Computed values

Task: estimate the r²SCAN result for the Co-Al compound Co2Al9 [P2_1/c].
Answer: electrons per atom (filled shells, Co 3d) 8.1, band centre from the Fermi level (filled shells, Co 3d) -2.14 eV, electrons per atom (filled shells, Al 3p) 2.1 and band centre from the Fermi level (filled shells, Al 3p) -4.20 eV

Task: estimate the r2SCAN+rVV10 result for La2NI3 [C2/m].
Answer: electrons per atom (filled shells, La 5d) 1.7, band centre from the valence band top (filled shells, La 5d) -2.03 eV, electrons per atom (filled shells, La 4f) 0.2, band centre from the valence band top (filled shells, La 4f) -0.77 eV, electrons per atom (filled shells, N 2p) 3.9 and band centre from the valence band top (filled shells, N 2p) -0.74 eV

Q: What does r2SCAN+U give for Ni3Mn2Cr(PO4)6 [P1]?
A: The electrons per atom (filled shells, Ni 3d) is 8.1, the band centre from the Fermi level (filled shells, Ni 3d) is -2.81 eV, the electrons per atom (filled shells, Mn 3d) is 4.9, the band centre from the Fermi level (filled shells, Mn 3d) is -3.97 eV, the electrons per atom (filled shells, Cr 3d) is 3.9 and the band centre from the Fermi level (filled shells, Cr 3d) is -3.40 eV.

Q: What does r²SCAN give for Sc5Sb3N [P6_3/mcm]?
A: The electrons per atom (filled shells, N 2p) is 4.2 and the band centre from the Fermi level (filled shells, N 2p) is -4.14 eV.

Task: estimate the r²SCAN result for the Ti-Ir-Ga compound Ti5IrGa2 [I4/mmm].
Answer: electrons per atom (filled shells, Ga 4p) 2.6 and band centre from the Fermi level (filled shells, Ga 4p) -3.00 eV

Q: What does r²SCAN give for quaternary Heusler MnFeCoGe?
A: The electrons per atom (filled shells, Mn 3d) is 5.9, the band centre from the Fermi level (filled shells, Mn 3d) is -2.42 eV, the electrons per atom (filled shells, Fe 3d) is 6.8, the band centre from the Fermi level (filled shells, Fe 3d) is -2.63 eV, the electrons per atom (filled shells, Co 3d) is 7.9 and the band centre from the Fermi level (filled shells, Co 3d) is -2.49 eV.

Task: estimate the r²SCAN result for the Y-Cu-Al compound Y2CuAl3 [Cm].
Answer: electrons per atom (filled shells, Y 4d) 2.2, band centre from the Fermi level (filled shells, Y 4d) -2.00 eV, electrons per atom (filled shells, Cu 3d) 9.7, band centre from the Fermi level (filled shells, Cu 3d) -3.24 eV, electrons per atom (filled shells, Al 3p) 2.4 and band centre from the Fermi level (filled shells, Al 3p) -2.50 eV

Task: estimate the r2SCAN+rVV10 result for Tl2CeBr6 (thallium cerium bromide) [R-3].
Answer: electrons per atom (filled shells, Tl 6s) 2.0, band centre from the valence band top (filled shells, Tl 6s) -3.13 eV, electrons per atom (filled shells, Tl 6p) 0.7, electrons per atom (filled shells, Ce 5d) 2.1, electrons per atom (filled shells, Ce 4f) 1.0 and band centre from the valence band top (filled shells, Ce 4f) -0.69 eV

Task: estimate the r²SCAN result for DyFeC2 (dysprosium iron carbide) [Amm2].
Answer: electrons per atom (filled shells, Dy 5d) 2.0, band centre from the Fermi level (filled shells, Dy 5d) -3.64 eV, electrons per atom (filled shells, Fe 3d) 6.6, band centre from the Fermi level (filled shells, Fe 3d) -2.56 eV, electrons per atom (filled shells, C 2p) 3.3 and band centre from the Fermi level (filled shells, C 2p) -5.06 eV

Q: What does r2SCAN+rVV10 give for C13H13NO3S [P-1]?
A: The electrons per atom (filled shells, N 2p) is 4.0, the band centre from the valence band top (filled shells, N 2p) is -5.36 eV, the electrons per atom (filled shells, S 3p) is 1.5 and the band centre from the valence band top (filled shells, S 3p) is -7.37 eV.

Task: estimate the r2SCAN+rVV10 result for AgSc2InTe4 (silver scandium indium telluride) [Cmcm].
Answer: electrons per atom (filled shells, Ag 4d) 9.8, band centre from the Fermi level (filled shells, Ag 4d) -5.44 eV, electrons per atom (filled shells, Sc 3d) 1.7, band centre from the Fermi level (filled shells, Sc 3d) -3.02 eV, electrons per atom (filled shells, In 5s) 1.8 and band centre from the Fermi level (filled shells, In 5s) -4.00 eV

Q: What does r²SCAN give for Ag3O2(CO3)2 [P2_1/c]?
A: The electrons per atom (filled shells, Ag 4d) is 9.2, the band centre from the valence band top (filled shells, Ag 4d) is -4.13 eV, the electrons per atom (filled shells, C 2p) is 1.4, the band centre from the valence band top (filled shells, C 2p) is -6.99 eV, the electrons per atom (filled shells, O 2p) is 4.7 and the band centre from the valence band top (filled shells, O 2p) is -4.14 eV.

Task: estimate the r2SCAN+rVV10 result for LiMgScBr6 (lithium magnesium scandium bromide) [P-31c].
Answer: electrons per atom (filled shells, Sc 3d) 1.5, electrons per atom (filled shells, Br 4p) 5.6 and band centre from the valence band top (filled shells, Br 4p) -1.69 eV

Q: What does r2SCAN+rVV10 give for NaCl-type LiI?
A: The electrons per atom (filled shells, I 5p) is 5.7 and the band centre from the valence band top (filled shells, I 5p) is -1.39 eV.

Q: What does r²SCAN give for Sc6GaP2S3 [C2/m]?
A: The electrons per atom (filled shells, P 3p) is 4.1, the band centre from the Fermi level (filled shells, P 3p) is -3.40 eV, the electrons per atom (filled shells, S 3p) is 4.8 and the band centre from the Fermi level (filled shells, S 3p) is -5.07 eV.

Task: estimate the r2SCAN+U result for CoMoO3(SeO3)·H2O [P-1].
Answer: electrons per atom (filled shells, Se 4p) 2.1, band centre from the valence band top (filled shells, Se 4p) -5.05 eV, electrons per atom (filled shells, O 2p) 4.9 and band centre from the valence band top (filled shells, O 2p) -3.28 eV

Q: What does r²SCAN give for TmMnGe (thulium manganese germanide) [P-62m]?
A: The electrons per atom (filled shells, Ge 4p) is 3.4 and the band centre from the Fermi level (filled shells, Ge 4p) is -3.01 eV.

Q: What does r²SCAN give for EuHP4O12 [P-1]?
A: The electrons per atom (filled shells, P 3p) is 1.1, the band centre from the valence band top (filled shells, P 3p) is -5.88 eV, the electrons per atom (filled shells, O 2p) is 5.0 and the band centre from the valence band top (filled shells, O 2p) is -3.00 eV.

Task: estimate the r²SCAN result for cubic double perovskite Ba2ScOsO6.
Answer: electrons per atom (filled shells, O 2p) 5.1 and band centre from the valence band top (filled shells, O 2p) -3.60 eV

Q: What does r²SCAN give for Ca2Ni4RhGe3 (calcium nickel rhodium germanide) [P-4m2]?
A: The electrons per atom (filled shells, Ni 3d) is 8.9, the band centre from the Fermi level (filled shells, Ni 3d) is -2.10 eV, the electrons per atom (filled shells, Rh 4d) is 8.5, the band centre from the Fermi level (filled shells, Rh 4d) is -2.64 eV, the electrons per atom (filled shells, Ge 4s) is 1.6 and the band centre from the Fermi level (filled shells, Ge 4s) is -9.21 eV.

Q: What does r²SCAN give for La5In [Cmmm]?
A: The electrons per atom (filled shells, In 5p) is 2.1 and the band centre from the Fermi level (filled shells, In 5p) is -1.28 eV.

Task: estimate the r²SCAN result for ZrTa2N [P4/nmm].
Answer: electrons per atom (filled shells, Zr 4d) 2.6, band centre from the Fermi level (filled shells, Zr 4d) -3.33 eV, electrons per atom (filled shells, Ta 5d) 3.9, band centre from the Fermi level (filled shells, Ta 5d) -1.94 eV, electrons per atom (filled shells, N 2p) 4.1 and band centre from the Fermi level (filled shells, N 2p) -5.37 eV

Q: What does r²SCAN give for Th2Se5 (thorium selenide) [Pbcn]?
A: The electrons per atom (filled shells, Th 6d) is 2.3, the electrons per atom (filled shells, Th 5f) is 0.6, the band centre from the valence band top (filled shells, Th 5f) is -2.03 eV, the electrons per atom (filled shells, Se 4p) is 4.4 and the band centre from the valence band top (filled shells, Se 4p) is -3.00 eV.

Task: estimate the r²SCAN result for Cr7Se8 (chromium selenide) [C2/m].
Answer: electrons per atom (filled shells, Cr 3d) 4.8, band centre from the Fermi level (filled shells, Cr 3d) -2.49 eV, electrons per atom (filled shells, Se 4p) 4.7 and band centre from the Fermi level (filled shells, Se 4p) -4.12 eV